We ran binary-encounter-Bethe (BEB) theory on Hartree-Fock orbitals with an ωB97M-V threshold on gaseous Mn(OH)2 (name: dihydroxomanganese) (remark: not checked against measurements; Hartree-Fock's electronic state may differ from DFT's) and found that its peak value of the total electron ionisation cross-section Q$_{ion}$ is 6.87 Å² and its incident electron energy at maximum ionization cross section is 98 eV. We ran binary-encounter-Bethe (BEB) theory on Hartree-Fock orbitals with an ωB97M-V threshold on gaseous IMe (name: 1,3-dimethylimidazol-2-ylidene) and found that its peak value of the total electron ionisation cross-section Q$_{ion}$ is 15.1 Å². When gaseous Zr(SH)3 (name: tris(sulfanyl)zirconium) is calculated with binary-encounter-Bethe (BEB) theory on Hartree-Fock orbitals with an ωB97M-V threshold (remark: not checked against measurements; Hartree-Fock's electronic state may differ from DFT's), the peak value of the total electron ionisation cross-section Q$_{ion}$ is 16.3 Å² and the incident electron energy at maximum ionization cross section is 62 eV. We ran binary-encounter-Bethe (BEB) theory on Hartree-Fock orbitals with an ωB97M-V threshold on gaseous InCpCl2 (name: dichloro(cyclopentadienyl)indium) (remark: not checked against measurements) and found that its peak value of the total electron ionisation cross-section Q$_{ion}$ is 20.0 Å² and its incident electron energy at maximum ionization cross section is 74 eV.